orthorhombic silicon disulfide / Boltzmann equation in r2SCAN+rVV10 / coherence fraction κ$_C$/(κ$_P$ + κ$_C$) at room temperature from r2SCAN BTE calculations 1.00 % / max-to-min anisotropy ratio of the phonon thermal conductivity at room temperature from r²SCAN BTE calculations 33.02 / minimum principal component of κ$_{ph}$(300 K) from the BTE at the r²SCAN level 1.07 W m-1 K-1 / average phonon linewidth-to-frequency ratio at room temperature from the Boltzmann transport equation with r2SCAN 1.80 % / average lattice thermal conductivity at room temperature (r2SCAN+rVV10) 12.5 W m-1 K-1
hexagonal Li$_3$Sn$_3$Ge$_2$ (P6$_3$/mcm) / r2SCAN meta-GGA / ΔH$_f$ -0.04 eV/atom
tetragonal Ti$_4$N$_4$IBr$_3$ (P4mm) / r2SCAN meta-GGA / computed min. direct gap 0.47 eV
hexagonal SrPtAg$_4$ (P$\bar{6}$m2) / DFT (PBEsol) / bulk modulus 96 GPa
tetragonal chromium(II) fluoride (P4$_2$/mnm), temperature: 300 / HSE06 hybrid DFT / τ$_{4ph}$⁻¹/τ$_{tot}$⁻¹ for heat-carrying phonons at room temperature (HSE06, Boltzmann equation) 31.0 % / cutoff MFP giving half of the total lattice thermal conductivity at room temperature by the BTE with the HSE06 hybrid functional 10.8 nm
B1 calcium oxide, temperature: 300, grain: 20 / r2SCAN meta-GGA / maximum directional lattice thermal conductivity at room temperature from the Boltzmann transport equation with r2SCAN 28.21 W m-1 K-1 / average LTC at room temperature excluding isotope scattering, from r2SCAN Boltzmann transport calculations 29.43 W m-1 K-1 / four-phonon scattering fraction for heat-carrying modes at room temperature from the Boltzmann transport equation with r2SCAN 10.4 % / MFP below which phonons contribute 50% of κ$_{lat}$ at room temperature (r²SCAN, BTE) 33.6 nm / BTE-calculated LTC along the a axis at room temperature using r2SCAN 28.21 W m-1 K-1 / lattice contribution to the thermal conductivity along b at room temperature (Boltzmann transport, r2SCAN meta-GGA) 28.21 W m-1 K-1 [lab value: thermal conductivity = 14 W/(m K) (ceramic, pore-free)]
Mg2GaSbN4 (I-42m) / r2SCAN meta-GGA / ΔH$_f$ -0.53 eV/atom
orthorhombic AgCu$_3$O$_2$ (Ibam) / r2SCAN+U / magnetization M 0.00 μB/atom
Bi3Ti3O11 (Pn-3) / r2SCAN, with independent particles / optical constant k of the film at 248 nm 1.37 / n (film, λ = 248 nm) 2.70
hexagonal DyMgGa (P$\bar{6}$2m) / r2SCAN meta-GGA (remark: 4f levels left out) / computed energy gap 0.00 eV
NaSrBr3 (R3c) / r2SCAN meta-GGA / ΔH$_f$ -2.15 eV/atom
Bi2Se2Cl7 (P4/n) / r2SCAN+D4, an upper bound / polar well depth 0.0 meV/atom / energy barrier for polarization reversal 0.0 meV/atom
Ag2BeGeTe4 (I-4), temperature: 900, bands: hse06, carriers: holes, doping: 19 / AMSET without the carriers' screening of phonons (r2SCAN's bands fitted to HSE06's, with spin-orbit coupling) / p-type carrier mobility at 900 K computed with AMSET 51 cm² V⁻¹ s⁻¹ / AMSET-calculated p-type mobility at 900 K along the axis with the second-highest mobility 50 cm² V⁻¹ s⁻¹ / POP share of the total hole scattering rate at 900 K (pure crystal) 86 % / inverse hole lifetime due to polar phonons in the impurity-free crystal at 900 K 57.5 per ps / AMSET carrier mobility at a p-type doping level of 10¹⁹ cm⁻³ and T = 900 K 40 cm² V⁻¹ s⁻¹ / p-type conductivity at p = 10¹⁹ cm⁻³ and 900 K (AMSET) 64 S/cm
orthorhombic W$_2$Re$_4$Ir (Cmcm) / r2SCAN meta-GGA / ΔH$_f$ 0.02 eV/atom
(0 1 1)-oriented orthorhombic YNi$_2$ScO$_7$ surface (Imma), spin-paired calculation / r2SCAN+U (remark: may be polar) / surface energy 1.50 J/m^2
tetragonal pentavanadium trisilicide, spin-orbit: if heavy / anisotropic Eliashberg theory in r2SCAN / anisotropic Migdal–Eliashberg critical temperature T$_c$ (r²SCAN, SOC-corrected where applicable) 0.3 K